{"formula": "InGaZnO4 (R3m) with Si on 25% of the In sites (3.1×10²¹ cm⁻³)", "case": "crystal with Ga and Zn in separate layers, periodic array of neutral dopants, at the undoped r2SCAN lattice, no spin-orbit coupling", "xc": "r2SCAN meta-GGA", "remark": "not checked against measurements", "calculated intrinsic band gap of the host material [eV]": 1.748}
{"formula": "crystalline germanium (Fd-3m) with 8.1×10²⁰ cm⁻³ of arsenic impurities occupying 1.85% of the lattice sites", "case": "periodically repeated neutral dopants, lattice constants fixed at the undoped r2SCAN values, no SOC, L-point conduction band edge", "xc": "TASK on r2SCAN geometries", "remark": "not checked against measurements; the band edge that is followed isn't the host's outermost in this method", "calculated intrinsic band gap of the host material [eV]": 0.785}
{"formula": "R3m InGaZnO4 with 11.1% of the Zn atoms replaced by Sn (1.4×10²¹ cm⁻³)", "case": "non-SOC calculation, crystal with distinct Ga and Zn layers, ordered array of charge-neutral dopants, undoped lattice constants from r2SCAN", "xc": "TASK on r2SCAN geometries", "remark": "not checked against measurements", "calculated intrinsic band gap of the host material [eV]": 2.671, "calculated eigenvalue gap between occupied and empty bands of the doped system on the k-mesh used [eV]": 0.615}
{"formula": "SnO2 (P42/mnm) doped on the O site at an atomic ratio Br/(Br+O) of 2.08% (1.1×10²¹ cm⁻³)", "case": "periodic array of neutral dopants, at the undoped r2SCAN lattice, site symmetry m, no spin-orbit coupling", "xc": "HSE06 on r2SCAN geometries", "remark": "not checked against measurements", "calculated intrinsic band gap of the host material [eV]": 2.828}